First-principles data

GaAl2N3 (space group P-3m1), at 8 GPa by DFT-LDA → cell volume per atom 8 A^3/atom
Ga5N2As3 (space group #160) by DFT (PBEsol) → cell volume per atom 18 A^3/atom